Simulation summary

At the r²SCAN+rVV10 level, Y-doped polar orthorhombic HfO2 (Pca2₁) with Y on 12.5% of cation sites and charge-compensating vacancies on 3.12% of O sites (polar-phase (111) in-plane lattice, ε∥ = -2%, this phase in its lowest-energy epitaxial orientation, single quasirandom Hf28Y4O62 supercell) shows an ECN of Y of 6.8, an average bond distance of Y to its bonded neighbors of 2.276 Å, an ECN of Hf of 6.6, an average bond distance of Hf to its bonded neighbors of 2.116 Å, an ECN of O of 3.4 and an average bond distance of O to its bonded neighbors of 2.128 Å.

According to r²SCAN+rVV10, Y-W co-doped m-Hf0.5Zr0.5O2 (P21/c), 6.25 cat% Y and 3.12 cat% W (zero stress, one Zr15Hf14Y2WO64 special quasirandom structure (SQS)) has an ECN of Y of 6.7, an average bond distance of Y to its bonded neighbors of 2.250 Å, an ECN of Hf of 6.7, an average bond distance of Hf to its bonded neighbors of 2.128 Å, an ECN of Zr of 6.7 and an average bond distance of Zr to its bonded neighbors of 2.141 Å.